Within r2SCAN ΔSCF on r2SCAN+rVV10 geometries, a C atom (bonded to 3 H and Al; one of 3 alike) of intact adsorbed AlMe3 on hydroxylated α-Al2O3(0001) surface with 15.3 bridging OH groups per nm² (areal coverage of 0.73 per square nanometer) (remark: its lab check passed, but had no case like this) is found to have an EB(C 1s) (adsorbate-free surface E_vac = 0, calibrated to one experimental line) of 287.64 eV.
A C atom (bonded to H, N and C; one of 2 alike) of intact adsorbed pyridine on adsorbate-free CoSi2(111) cut to expose an intact Si-Co-Si sandwich layer (areal coverage of 0.91 per square nanometer) was studied in RPBE ΔSCF on r2SCAN+rVV10 geometries (remark: its lab check passed, but had no case like this), where its C 1s BE (vs. EF, one-point calibration to experiment) equals 285.06 eV.
Within PBEsol ΔSCF on r2SCAN+rVV10 geometries, a C atom (bonded to 2 H and 2 C) of intact adsorbed EtCOOH on Ru(0001)-(2×2) with 0.25 ML of O in hcp sites (areal coverage of 0.99 per square nanometer) (remark: its lab check passed, but had no case like this; the hole is probably overscreened in this small cell) is found to have a C 1s BE (vs. EF, one-point calibration to experiment) of 285.56 eV.
A C atom (in C2H5O; bonded to 2 H, O and C) of reacted SiMe3(OEt) (split into C3H9Si (on O) and C2H5O (on Mo)) on Mo(110), with half a layer of O in threefold hollows (2×1) (coverage 0.89 per nm²) was studied in RPBE ΔSCF on r2SCAN+rVV10 geometries (remark: its lab check passed, but had no case like this; other products may be lower), where its C 1s BE (vs. EF, one-point calibration to experiment) equals 286.18 eV.